{"compound": "Mg3LaRh8", "space_group": "Cm", "method": "SG4", "density of states within about 0.4 eV of the Fermi level [states/eV per atom]": 0.978}
{"compound": "Ti4Mo(010) slab", "space_group": "P2_1/m", "system": "d_slab = 8.7 Å", "method": "HISS", "work function [eV]": 4.21}
{"compound": "PbCdBr2I2", "space_group": "C2/m", "system": "two-dimensional structure, 3 monolayers", "method": "HSE06+D3(BJ)", "computed band gap [eV]": 3.48}
{"compound": "Fe7Co", "space_group": "I4/mmm", "method": "PBEsol+DMFT", "largest lasting moment of a d shell in the paramagnet [μB]": 1.833, "largest instantaneous moment of a d shell [μB]": 2.361}
{"compound": "Zr6Ga2P", "space_group": "P-62m", "method": "HSE06", "computed band gap [eV]": 0.00}
{"compound": "BeZnTe2(010) slab", "space_group": "Pna2_1", "system": "d_slab = 8.2 Å", "method": "HLE17", "electron affinity [eV]": 3.75}
{"compound": "MnRh6Al5(010) slab", "space_group": "Cmmm", "system": "d_slab = 6.3 Å", "method": "LDA", "remark": "doubtful: it includes the strain energy of another functional's geometry", "surface energy [J/m2]": 2.47}
{"compound": "Cs2P2MnSe6", "space_group": "P2_1/c", "system": "substitutional As impurity at the Se site (As_Se) (site 2 of 3), 8.33% As-doped", "method": "LDA", "net spin moment of the cell [μB]": 9, "largest spin moment on one atom [μB]": 4.661}
{"compound": "Y5Cu4Al(110) slab", "space_group": "P4/mmm", "system": "d_slab = 4.9 Å", "method": "r2SCAN", "mean distance to the nearest neighbour [Å]": 2.772, "distance between the film's outermost nuclei [Å]": 2.908, "shortest distance between two atoms [Å]": 2.719}
{"compound": "Ir5InGa4(110) slab", "space_group": "P4/mmm", "system": "d_slab = 6.3 Å", "method": "r2SCAN", "work function [eV]": 4.94}
{"compound": "Pt3RhAl4", "space_group": "Im-3m", "method": "r2SCAN", "density of states within about 0.4 eV of the Fermi level [states/eV per atom]": 0.431}
{"compound": "Lu2ScAlO6", "space_group": "R3", "system": "substitutional Hf impurity at the Sc site (Hf_Sc), substituted fraction x = 1/4", "method": "PBEsol", "substitution energy [eV]": 1.74}
{"compound": "Sc5SeS4", "space_group": "R-3m", "system": "substitutional Te impurity at the Se site (Te_Se), substituted fraction x = 1/4", "method": "LDA", "remark": "doubtful: it includes the strain energy of another functional's geometry", "substitution energy [eV]": 1.33}
{"compound": "VB2F8", "space_group": "C2/m", "system": "O substituting for F (site 3 of 3), 3.12% O", "method": "rVV10", "computed widest gap near the Fermi level [eV]": 0.966, "computed gap between filled and empty levels [eV]": 0.055}
{"compound": "Bi2O2Te", "space_group": "I4/mmm", "system": "substitutional Sn impurity at the Bi site (Sn_Bi), substituted fraction x = 1/10", "method": "HSE06", "computed widest gap near the Fermi level [eV]": 0.368, "computed gap between filled and empty levels [eV]": 0.000}
{"compound": "NbOI3", "space_group": "C2", "system": "substitutional Br impurity at the I site (Br_I) (site 3 of 3), 16.7% Br-doped", "method": "DSH", "computed widest gap near the Fermi level [eV]": 1.942, "computed gap between filled and empty levels [eV]": 1.942}
{"compound": "CaZn2Al2", "space_group": "I4/mmm", "system": "neutral Ca antisite on the Al site (Ca_Al), 25-atom simulation cell", "method": "r2SCAN", "density of states within about 0.4 eV of the Fermi level [states/eV per atom]": 0.346}
{"compound": "CuInHfSe4", "space_group": "Imma", "system": "neutral Se vacancy (V_Se) (next to 1 Cu, 1 Hf and 2 In), 28-atom simulation cell", "method": "BEEF-vdW", "computed gap between filled and empty levels [eV]": 0.000}
{"compound": "TaW2Mo4(110) slab", "space_group": "I4mm", "system": "d_slab = 4.5 Å", "method": "r2SCAN", "density of states within about 0.2 eV of the Fermi level [states/eV per atom]": 1.121}
{"compound": "U2PtC2", "space_group": "I4/mmm", "method": "r2SCAN", "magnetic moment [μB/atom]": 0.60}
{"compound": "GdAlO3 perovskite(100) slab", "space_group": "Pnma", "system": "d_slab = 5.3 Å", "method": "r2SCAN", "magnetic moment [μB/atom]": 1.40}
{"compound": "SrCo2Ga2", "space_group": "I4/mmm", "system": "neutral Ga vacancy (V_Ga), 25-atom simulation cell", "method": "PBEsol", "density of states within about 0.4 eV of the Fermi level [states/eV per atom]": 0.793, "spin polarisation near the Fermi level [%]": -17.38, "net spin moment of the cell [μB]": 2.178, "largest spin moment on one atom [μB]": 0.829}
{"compound": "wurtzite InAs", "system": "substitutional Pb impurity at the In site (Pb_In), substituted fraction x = 1/24", "method": "r2SCAN", "remark": "doubtful: the k-mesh, or the interpolation on it, may be too coarse", "mean distance from the doped site to its 4 nearest neighbours [Å]": 2.778}
{"compound": "La2Cd3Ga2", "space_group": "C2/m", "method": "r2SCAN+SOC", "density of states within about 0.4 eV of the Fermi level [states/eV per atom]": 0.571}
{"compound": "V2WFe", "space_group": "Fm-3m", "system": "neutral W vacancy (Vac_W), 32-atom simulation cell, with respect to the elemental phases", "method": "PBEsol", "formation energy [eV]": 1.72}
{"compound": "TiMo3Ga2C2", "space_group": "P3m1", "system": "neutral Ga antisite on the Mo site (Ga_Mo) (site 3 of 3), 32-atom simulation cell, with respect to the elemental phases", "method": "SevenNet-l3i5 (machine-learned potential)", "formation energy [eV]": 1.84}
{"compound": "ZrAuCu4", "space_group": "F-43m", "system": "neutral Cu antisite on the Au site (Cu_Au), 24-atom simulation cell, with respect to the elemental phases", "method": "HSE06", "remark": "doubtful: it includes the strain energy of another functional's geometry", "formation energy [eV]": 0.98}
{"compound": "Y4Ni2Ru2Ga", "space_group": "Cm", "method": "MACE-MPA-0 (machine-learned potential)", "formation energy [eV/atom]": -0.47}
{"compound": "CaNiSi2", "space_group": "Cmcm", "method": "HSE06", "remark": "doubtful: it includes the strain energy of another functional's geometry", "formation energy [eV/atom]": -0.57}
{"compound": "Tl5InS4", "space_group": "C2/m", "system": "two-dimensional structure, 1 monolayer", "method": "HSE06", "ionization potential [eV]": 4.70}
{"compound": "ZrWN2", "space_group": "P-6m2", "system": "substitutional Ti impurity at the Zr site (Ti_Zr), substituted fraction x = 1/8", "method": "PBEsol", "density of states within about 0.4 eV of the Fermi level [states/eV per atom]": 0.387}
{"compound": "Tl2Cu2ZrS4", "space_group": "C2/m", "method": "PET-MAD-S 1.6 (machine-learned potential)", "formation energy [eV/atom]": -0.93}